Simulation summary

WMoSSe3 (P3m1), neutral W-on-Se antisite (site 2 of 3), 24-atom cell, from the pure elements by revPBE (remark: doubtful: it includes the strain energy of another functional's geometry) => formation energy E_f 5.5 eV
GaAl2N3 (Cm, monoclinic), neutral nitrogen vacancy (V_{N}) (site 6 of 6), supercell size: 24 atoms, reference: pure elements by DFT (LDA) (remark: doubtful: it includes the strain energy of another functional's geometry) => formation energy E_f 6.2 eV
ordered MoSe1.75Te0.25 (Pm, monoclinic), neutral molybdenum vacancy (V_{Mo}) (site 2 of 4), supercell size: 24 atoms, reference: pure elements by r2SCAN+rVV10 (remark: doubtful: it includes the strain energy of another functional's geometry) => formation energy E_f 4.9 eV
alpha-Si3N4, neutral silicon interstitial (Si_{i}), Si-rich limit, 28-atom supercell by MACE-MPA-0 (machine-learned potential) => formation energy E_f 4.2 eV
IrCoNiAl3 (P4mm), neutral Ir-on-Co antisite, 24-atom cell, from the pure elements by PET-OMat-S (machine-learned potential) => formation energy E_f -0.6 eV
ordered HgSe0.5Te0.5 (P3m1, trigonal), neutral mercury-on-tellurium antisite defect (Hg_{Te}), supercell size: 36 atoms, reference: pure elements by PET-OMAD-S (machine-learned potential) => formation energy E_f 1.0 eV
ordered Hf0.25Zr0.75N (C2/m, monoclinic), neutral zirconium vacancy (V_{Zr}) (site 1 of 3), supercell size: 32 atoms, reference: pure elements by DFT (PBEsol) => formation energy E_f 3.1 eV
beta-HgS, neutral mercury interstitial (Hg_{i}), Hg-rich limit, 32-atom supercell by r2SCAN+D3(BJ) (remark: doubtful: it includes the strain energy of another functional's geometry) => formation energy E_f 2.7 eV
BiF5 (I4/m, tetragonal), neutral interstitial hydrogen atom (H_{i}), Bi-rich limit, 24-atom supercell by PBE+D3(BJ) => formation energy E_f -1.9 eV
ordered Ge0.5Si0.5O2 (Cmmm, orthorhombic), neutral silicon vacancy (V_{Si}), supercell size: 24 atoms, reference: pure elements by DFT (PBE) => formation energy E_f 13.5 eV
In4Ga3AlN8 (P3m1, trigonal), neutral indium-on-gallium antisite defect (In_{Ga}) (site 3 of 3), supercell size: 48 atoms, reference: pure elements by DFT (PBEsol) => formation energy E_f 0.9 eV
ordered Zr0.25Ti0.75O2 (Pm, monoclinic), neutral oxygen vacancy (V_{O}) (site 5 of 8), supercell size: 24 atoms, reference: pure elements by MACE-MPA-0 (machine-learned potential) (remark: doubtful) => formation energy E_f 5.7 eV